DFT results

## amorphous Al<sub>2</sub>O<sub>3</sub> surface with F at an areal density of 7.2 atoms/nm², Ga atom (bonded to 3 C, and to O of the surface) of intact adsorbed GaMe3, coverage 0.90 per nm²
r2SCAN+rVV10 results
remark: one small patch, and a learned potential made the glass; the surface is metastable, as it has a lower form; at best metastable, as a reacted form is lower; a bond of the surface opens
minimum bond distance r<sub>min</sub>(Ga–C): 1.93 angstrom
longest Ga–C bond: 2.20 angstrom
adsorbate–surface Ga–O bond length: 2.16 angstrom
perpendicular height above the outermost heavy atom of the adsorbate-free substrate: 0.1 angstrom

## dried amorphous SiO2, with strained, exposed Si and 1.4 free OH per nm², Ga atom (in C4H10Ga; bonded to 2 C, and to O of the surface) of reacted GaEt3 (split into C4H10Ga (on O) and C2H5 (on Si)), coverage 0.69 per nm²
r2SCAN+rVV10 results
remark: one small patch, and a learned potential made the glass; the surface is metastable, as it has a lower form; other products may be lower
minimum bond distance r<sub>min</sub>(Ga–C): 1.94 angstrom
longest Ga–C bond: 1.96 angstrom
adsorbate–surface Ga–O bond length: 1.83 angstrom
perpendicular height above the outermost heavy atom of the adsorbate-free substrate: 0.2 angstrom